- Ti_i in amorphous Ru₈₀P₂₀, geometry-optimized from the largest cavities, site average: r2SCAN (remark: this method missed its lab check; a learned potential made the glass; other atoms move most in some hops; single hops understate the barrier to diffusion) smallest single-jump activation barrier 1.74 eV
- step Cu(C₂H₅)* + H* ⟶ C₂H₆* + Cu* on the Cu(111) slab: optB88-vdW//rev-vdW-DF2 (remark: this method puts whole depositions too far uphill) reaction energy for separately adsorbed reactants and products -0.64 eV
- a-In-Zn-O (cation ratio In:Zn = 1:5), O atom (bonded to 3 In and 1 Zn; 3.91 Å from the defect) at interstitial H (charge -1; as a hydroxyl; nearest metals Zn at 2.3 Å, Zn at 2.3 Å, In at 2.5 Å, Zn at 2.6 Å and Zn at 2.6 Å): HSE06 on r²SCAN geometries (remark: such values missed their lab check; a learned potential made the glass; it may ionize in a larger cell; metals trap two of the electrons, and in HSE06 such forms are almost never as stable as charge +1; includes a lasting rearrangement of the glass) C_Q(¹⁷O) 3.59 MHz
- two-atom system of uncharged Na and Cu in free space, energies in the center-of-mass system, classical scattering by the repulsive branch of the lowest state identified: scalar-relativistic r²SCAN (remark: not checked against measurements) momentum-transfer cross section at 100 eV 2.72 Å², momentum-transfer cross section at 300 eV 1.59 Å², momentum-transfer cross section at 1000 eV 0.750 Å², momentum-transfer cross section at 3000 eV 0.345 Å²
- beta-trisilicon tetranitride, Si-H pair (Si_N–Hᵢ), charge -1, spin 1/2, on the N site with 3 Si at a mean 1.74 Å, about C1 symmetry, nucleus: Si with 3 N at 1.71 to 1.79 Å and 1 Si at 2.14 Å, 2.14 Å from the atom with the most spin: PBEsol on HSE06 geometries (remark: this charge is never the stable one) spin density integrated over the atom's Voronoi cell 0.038 electrons
- the gas-phase dissociative ionization e⁻ + Zr(OMe)4(NH3) → Zr(OMe)3(NH3) + OCH3⁺ (rearranged) + 2 e⁻: r²SCAN-D4//ωB97X-D3(BJ) (remark: not checked against measurements) thermodynamic threshold energy at 0 K 12.03 eV
- Pca2_1 ZrO₂ (110) slab in vacuum (8 cation layers), unpassivated surfaces, 1×2 lateral cell, c as the polar axis: r²SCAN+rVV10 (remark: this method missed its lab check) Δd_1,2/d_bulk (cation layers counted from the surface, average of both surfaces) -17.3 %, Δd_2,3/d_bulk (cation layers counted from the surface, average of both surfaces) 8.0 %, Δd_3,4/d_bulk (cation layers counted from the surface, average of both surfaces) -5.7 %, Δd_4,5/d_bulk (cation layers counted from the surface, average of both surfaces) 3.5 %
- a-InGaZnO (In:Ga:Zn = 10:1:1), O atom (bonded to 3 In and 1 Ga; 3.21 Å from the defect) at interstitial H (charge -1; as H on metal; nearest metals In at 1.8 Å, In at 1.9 Å, Ga at 3.1 Å, Ga at 3.3 Å and In at 3.3 Å): LAK on r²SCAN geometries (remark: such values missed their lab check; a learned potential made the glass; usually not the lowest form at this charge; includes a lasting rearrangement of the glass; the sign means little, as η is near 1) C_Q(¹⁷O) 2.31 MHz
- reaction 3/2 Al(C2H5)3(g) + 1/2 [RhCl(CO)2]2(g) → RhAl(s) + 1/2 Al(C2H5)Cl2(g) + 2 C2H4(g) + 2 C2H6(g) + 2 CO(g): ωB97M(2) with measured sublimation enthalpies and rev-vdW-DF2's formation energy of the solid (remark: the same calculation in ωB97M-V missed its lab check) enthalpy change of the reaction at 298 K -1.85 eV
- clean TiN(100) surface, N atom (in C9H24HfN3; bonded to 2 C and Hf, and to Ti of the surface; one of 2 alike) of the adsorbed product of the step Hf(NEtMe)4 → Hf(NEtMe)3* + NEtMe*, surface concentration Γ = 0.86 nm⁻²: r²SCAN ΔSCF on r²SCAN+rVV10 geometries (remark: not checked against measurements; the product may have lower forms) initial-state part of the N 1s shift (relative to N bonded to 2 C and Hf in gaseous Hf(NEtMe)4, after adding the adsorbate-free surface's work function) 1.16 eV
- monoclinic hafnium dioxide (#14), F-F pair (F_O–F_O), charge -2, on the O site with 3 Hf at 2.04 to 2.14 Å, atom: F with 3 Hf at 2.16 to 2.80 Å, 1 F at 2.29 Å and 4 O at 2.43 to 2.74 Å, part of the defect: HSE06 ΔSCF on r²SCAN geometries (remark: such values missed their lab check, which had only other elements) F 1s BE shift referenced to the fluorine-on-oxygen defect with charge +1 -1.78 eV
- amorphous form of InGaZnO₄, O atom (bonded to 1 In, 1 Ga and 2 Zn at 1.87 to 2.38 Å), quenched sample no. 7, free of defects: HSE06 on r²SCAN geometries (remark: such values missed their lab check; a learned potential made the glass) C_Q(¹⁷O) 4.21 MHz
- amorphous SiO2 with 1.4 free OH per nm², recoil ejection of O from the surface, kick along the outward normal to the O atom, which has 2 O-Si bonds to the surface and lies 0.64 Å below the highest atom, 1.45 nm² cell at 0 K: r²SCAN molecular dynamics (remark: not checked against measurements; a learned potential made the glass; from the kinematics of one elastic head-on hit from behind, so not a sputtering threshold) E_min for He ions to deliver the threshold recoil 17.1 eV, E_min for Ne ions to deliver the threshold recoil 11.1 eV, E_min for Ar ions to deliver the threshold recoil 13.4 eV, E_min for Kr ions to deliver the threshold recoil 20.3 eV, E_min for Xe ions to deliver the threshold recoil 28.3 eV, threshold electron energy for knock-on ejection 74.5 keV
- ZrO₂ in the polar orthorhombic Pca2_1 structure with Al replacing 3.12% and Sc replacing 3.12% of the cations, charge-balanced by vacancies on 1.56% of the O sites, σ = 0, single SQS configuration, Zr₃₀AlScO₆₃: r²SCAN+rVV10 average volume per cation 33.70 Å³, avg. polar displacement of anions vs. ideal fluorite lattice sites 0.260 Å
- amorphous In-Ga-Zn oxide (In:Ga:Zn = 2:2:1), In atom (bonded to 5 O; 2.68 Å from the defect) at interstitial H (charge -1; as a hydroxyl; nearest metals Ga at 2.5 Å, In at 2.7 Å, Ga at 3.2 Å, In at 3.2 Å and Ga at 3.5 Å): LAK on r²SCAN geometries (remark: such values missed their lab check, which had only other elements; a learned potential made the glass; it may ionize in a larger cell; metals trap two of the electrons, and in HSE06 such forms are almost never as stable as charge +1; includes a lasting rearrangement of the glass) C_Q(¹¹⁵In) 354 MHz
- AlMe2(OiPr) adsorbed on bare Si(100), with buckled dimers (p(2×2)), coverage 0.85 per nm², intact: r²SCAN+rVV10 (remark: this method missed its lab check; counts from the monomer, though the vapour can be largely dimers; at best metastable, as a reacted form is lower in r2SCAN+rVV10) E_slab+ads − E_slab − E_ads,free -2.83 eV
- N₂O adsorbed on Ru(0001)-(2×2)-O with 0.25 ML O in hcp hollows, coverage 0.99 per nm², reacted: split into N2 (on Ru) and O (on Ru), 1 N-O bond opened: r²SCAN+rVV10 (remark: not checked against measurements; other products may be lower) reactive adsorption energy relative to the gas-phase molecule (negative = exothermic) -3.88 eV
- aluminum and tantalum co-doped ZrO₂, monoclinic P21/c polymorph, 6.25% and 6.25% of cation sites respectively, in-plane cell vectors of the polar phase's (001) plane scaled by -2% biaxial strain, own orientation of lowest energy, one special quasi-random Zr₂₈Al₂Ta₂O₆₄ cell: r²SCAN+rVV10 mean Z* of Al 3.52 e, mean Z* of Zr 5.29 e, mean Z* of Ta 6.33 e, mean Z* of O -2.62 e
- amorphous SiC:H dielectric whose H atomic fraction is 42% (represented by Si₄₀C₄₄H₆₀), one HF molecule, saddle point at one cell's diffusion bottleneck, centred 1.34 Å from the closest atom of the pristine glass, with a shortest contact of 1.24 Å (H–H): r²SCAN+rVV10 (remark: the glass is a bond-switching model) overall charge on the molecule by Bader partitioning -0.09 e, intramolecular bond length 0.963 Å, greatest distance moved by any atom of the glass 1.08 Å, distortion energy of the glass matrix 0.22 eV
- clean NiSi(010) slab (Miller indices referred to the Pnma cell with b shortest), surface Ni atom (bonded to 4 Si, and to S of the adsorbate; 0.2 Å above the adsorbate-free surface's top heavy atom; one of 2 alike) beside intact adsorbed H2S, surface concentration Γ = 0.89 nm⁻²: PBEsol ΔSCF on r²SCAN+rVV10 geometries (remark: its lab check passed, but had no case like this; the thin slab distorts; the surface is metastable, as it has a lower form; at best metastable, as a reacted form is lower; a bond of the surface opens) XPS chemical shift of Ni 2p3/2 from the substrate component -0.73 eV
- the gas-phase dissociation GeHEt3 → GeHEt2 + C2H5: PBE0-D3(BJ)//ωB97X-D3(BJ) (remark: not checked against measurements) dissociation energy at 0 K 3.11 eV
- adsorbed NF₃ on the clean p(2×2)-reconstructed Si₀.₅Ge₀.₅(100) surface with buckled dimers, adsorbed without dissociation, 0.82/nm²: ωB97M-V//r²SCAN+rVV10 (remark: the same calculation in r2SCAN+rVV10 missed its lab check; one random arrangement of the alloy; at best metastable, as a reacted form is lower in r2SCAN+rVV10) E_slab+ads − E_slab − E_ads,free -0.35 eV
- OH⁻ + Bi DEA channel of gaseous Bi(OH): B2GP-PLYP-D3(BJ)//ωB97X-D3(BJ) (remark: not checked against measurements) thermodynamic threshold energy at 0 K 1.01 eV
- aqueous [CeF4(OH)(H2O)]²⁻, octahedral, doublet: B3LYP-D4/C-PCM with 12 explicit outer waters average cerium–fluorine bond length 2.346 Å, average cerium–hydroxide bond distance 2.392 Å, mean Ce–O(H2O) bond length 2.629 Å, number of H-bonds donated to outer-shell waters 3, number of solute–outer water hydrogen bonds with the solute as acceptor 11
- a-In-Zn-O (cation ratio In:Zn = 1:1), O atom (bonded to 3 In and 1 Zn; 3.88 Å from the defect) at interstitial H (charge +1; as a hydroxyl; nearest metals Zn at 2.3 Å, Zn at 2.5 Å, In at 2.6 Å, Zn at 2.9 Å and In at 2.9 Å): HSE06 on r²SCAN geometries (remark: such values missed their lab check; a learned potential made the glass) C_Q(¹⁷O) -2.62 MHz
- monoclinic Nb₇P₄ (#12), r²SCAN geometry, b < c < a setting: LAK product of bulk resistivity and electron mean free path ρ_0λ (constant λ, conductivity averaged over directions) 21.3 ×10⁻¹⁶ Ω m²
- gaseous AgCp, name: (cyclopentadienyl)silver: ωB97M-V//ωB97X-D3(BJ) silver 5s content of the orbital containing the added electron in the relaxed negative ion 82 %, carbon 2p content of the orbital containing the added electron in the relaxed negative ion 7 %, weight of the relaxed anion's excess-electron orbital outside the span of the occupied free-atom shells 8 %, rms radius of the anion orbital holding the extra electron after geometry relaxation 2.3 Å
- interstitial molecular O₂ in amorphous In-Ga-Zn-O with In:Ga:Zn of 5:1:6, charge -1, as a superoxide ion, with O bonded to Zn at 2.25 Å, Zn at 2.49 Å, and O bonded to Zn at 2.13 Å, Zn at 2.39 Å: r2SCAN (remark: a learned potential made the glass) O–O bond length 1.342 Å, highest harmonic frequency from a partial Hessian of the defect atoms only 1111 cm^-1, average Bader effective charge of the O in question -0.44 e
- the reaction CH3* → CH2* + H* on Al/Ir-terminated IrAl(110): r²SCAN+rVV10//rev-vdW-DF2 (remark: the same calculation in rev-vdW-DF2 missed its lab check) barrier height from the adsorbed reactant to the transition state 0.39 eV
- two-atom system of uncharged C and I in free space, lowest-lying state found, measured from the free-atom dissociation limit: scalar-relativistic MP2 (remark: not checked against measurements) interatomic potential at 1.8 Å -2.423 eV, interatomic potential at 2 Å -2.888 eV
- a free-standing (0001) film of 7 cation layers cut from wurtzite (P63mc) ZnO, bare: r²SCAN+rVV10 (remark: not checked against measurements; unsure, as the film's gap is nearly or fully closed in r2SCAN+rVV10; rough) triplet energy relative to the singlet 2.6 eV
- atomic H adsorbed on GaN(0001), with H on three in four of the top Ga atoms, at an adsorbate coverage of 0.95 per square nanometre: r²SCAN+rVV10 (remark: the slab has an unscreened polarization field; at best metastable, as a reacted form is lower in r2SCAN+rVV10; a bond of the surface opens) shortest H(adsorbate)-N(surface) bond length 1.03 Å